[rev-vdW-DF2//r²SCAN+rVV10] clean (111) surface of copper, reaction Ru(dmbd)(CO)3 → Ru(dmbd)(CO)2* + CO* (Ru(dmbd)(CO)3 = tricarbonyl(2,3-dimethylbutadiene)ruthenium) at a full inhibitor layer of butanethiol (bound by BuSH → C4H9S* + ½ H2; 6.1 per nm²), 1.48 nm² of surface per supercell (remark: not checked against measurements; a surface atom is drawn up, over an unknown barrier; from a constrained structure, not a true saddle): ETS relative to the separated reactants = 4.32 eV, Ea from the adsorbed state = 4.70 eV
[a collision-limit estimate on ωB97M(2)//PBE0-D3(BJ)] gas-phase reaction LuCl3 → LuCl2 + Cl (remark: not checked against measurements): log10(k∞,max/s⁻¹) at 200 °C = -37.2, log10(k∞,max/s⁻¹) at 300 °C = -27.7, log10(k∞,max/s⁻¹) at 400 °C = -21.1
[CCSD(T)//ωB97X-D3(BJ)] gas-phase dissociative ionization e⁻ + ZnH(NEt2) → Zn(NEt2) + H⁺ + 2 e⁻ (remark: not checked against measurements): reaction threshold energy from thermochemistry at 0 K = 17.14 eV
[rev-vdW-DF2] amorphous SiO2 with 4.1 OH per nm², band of the Si-O stretch of OH bonded to Si (mixed with the motion of the slab's own bonds; the higher in wavenumber of 2 such; 2 modes per cell) at the reacting site after the step O-H* + SiMe2(NMe2)2 → O-SiMe(NMe2)2* + CH4, 1.5 nm² cell (remark: such values missed their lab check in r2SCAN+rVV10; one small patch, and a learned potential made the glass; the product may have lower forms): intensity-weighted centroid of the harmonic frequencies = 980 cm-1